First-principles data

## Ti(CH3)Cl3 adsorbed on the Cl-precovered Si-terminated C54-TiSi2(111) surface (10.3 Cl/nm²), surface cell area 1.36 nm²
RPBE//rev-vdW-DF2 results
remark: the same calculation in rev-vdW-DF2 missed its lab check on clean surfaces; the surface itself rearranges; the layer rearranges into a lower form than its reference; it may split as it lands; an adsorbed state may be short-lived; the layer has a lower arrangement that the search missed; may include a further rebuilding of the surface; it binds differently on the clean surface
change in E_ads with respect to the pristine surface (positive = less strongly bound): 0.14 eV

## AlCl3 on the Al-terminated (110) surface of Al3Ta precovered with 5.7 I/nm², surface cell area 1.4 nm²
optB88-vdW//rev-vdW-DF2 results
remark: the same calculation in rev-vdW-DF2 missed its lab check on clean surfaces; it binds differently on the clean surface
change in E_ads with respect to the pristine surface (positive = less strongly bound): 1.06 eV

## Ru(dmbd)(CO)3 adsorbed on Ru(10-15) precovered with 5.9 CO per nm², 1.69 nm² cell, dmbd: 2,3-dimethylbutadiene
rev-vdW-DF2 results
remark: this method missed its lab check on clean surfaces; it may split as it lands
change in E_ads with respect to the pristine surface (positive = less strongly bound): 0.49 eV

## SiCl4/CoSi(100) (Co/Si termination, acac precoverage 2.6 × 10¹⁴ cm⁻²), 1.56 nm² cell, acac: acetylacetonate
RPBE//rev-vdW-DF2 results
remark: the same calculation in rev-vdW-DF2 missed its lab check on clean surfaces; the clean surface's cell may differ in width; it binds differently on the clean surface
change in E_ads with respect to the pristine surface (positive = less strongly bound): -0.08 eV